When a (112̄0)-oriented surface of rhombohedral Sc₂C (R3̄m, No. 166) (13.2 Å slab) is calculated with HSE06, the calculated band gap is 0.00 eV. When a (112̄0)-oriented surface of trigonal KNaGe₂As₂ (P3m1, No. 156) (5.7 Å slab) is calculated with PBEsol+D3(BJ), the calculated band gap is 0.80 eV. When the (100) surface of B2NP (Pmn21) (12.9 Å film) is calculated with HSE06, the calculated band gap is 1.86 eV. We ran HSE06 on Co2Ga2Sn (P-3m1) and found that its calculated band gap is 0.00 eV. We ran HSE06 on a (100)-oriented surface of monoclinic SrZn₂Sn₂ (P2₁/m, No. 11) (14.0 Å slab) and found that its calculated band gap is 0.00 eV. We ran PBE0 on α-GeSe (Pnma) and found that its calculated band gap is 2.16 eV. Experimentally, it has a band gap of 1.1 eV (orthorhombic, indirect). We ran PBEsol on a (101) film of HfTiSi (about 10 Å thick (on the ordered crystal's own axes), with Zr for the outermost Ti) and found that its calculated band gap is 0.00 eV. When monoclinic NbW₃Ni₄Ge₄ (Pm, No. 6) is calculated with LDA, the calculated band gap is 0.00 eV. We ran MS0 on a (010)-oriented surface of monoclinic Ag₂CdSiS₃Se (Cm, No. 8) (3.9 Å slab) and found that its calculated band gap is 2.37 eV. When the (100) surface of NbCuAl (I4mm) (4.3 Å film) is calculated with HISS, the calculated band gap is 0.00 eV. When monoclinic MgY₂F₈ (C2/m, No. 12) is calculated with WC, the calculated band gap is 7.28 eV. When Mn2HfZr2S8 (C2/m) is calculated with HSE06, the calculated band gap is 1.30 eV. We ran HSE06 on a (101̄0)-oriented surface of hexagonal Ca₃IrAl₃Si₂ (P6̄2m, No. 189) (5.9 Å slab) and found that its calculated band gap is 0.00 eV. We ran r2SCAN+rVV10 on a (112̄0)-oriented surface of rhombohedral YNi₂CuGa₄ (R3̄m, No. 166) (4.1 Å slab) and found that its calculated band gap is 0.00 eV. We ran HISS on a (101̄0)-oriented surface of hexagonal Zr₆GeBi₂ (P6̄2m, No. 189) (19.8 Å slab) and found that its calculated band gap is 0.00 eV. We ran HSE06 on trigonal Sr₃Zr₂PbO₉ (P3̄m1, No. 164) and found that its calculated band gap is 5.00 eV. When the (0001) surface of Nb3C2 (R-3c) (12.5 Å film) is calculated with HSE06, the calculated band gap is 0.00 eV. When a (100) slab of BaPtAuBi₂ (thickness: approx. 10 Å, indexing: ordered cell) is calculated with HSE06, the calculated band gap is 0.00 eV. We ran HSE06 on a (001)-oriented surface of monoclinic Sr₂Ag (C2/m, No. 12) (7.5 Å slab) and found that its calculated band gap is 0.00 eV. When a (112̄0)-oriented surface of trigonal Sr₂NiCu₃Si₂ (P3m1, No. 156) (6.1 Å slab) is calculated with r2SCAN, the calculated band gap is 0.00 eV. We ran TM on hexagonal Ti₂Sn (P6₃/mmc, No. 194) and found that its calculated band gap is 0.00 eV. When the (110) surface of LaYNi2Ge4 (Amm2) (5.9 Å film) is calculated with HSE06, the calculated band gap is 0.00 eV. We ran PBEsol on a (101̄0) slab of Ti₃Pd₃Ge₂Si (slab thickness of about 11 Å, indexed in the ordered cell, Ge atoms nearest the surface replaced with Ta) and found that its calculated band gap is 0.00 eV. When NdNi2P2 (I4/mmm) is calculated with PBEsol+DMFT (remark: 4f levels left out), the calculated band gap is 0.00 eV.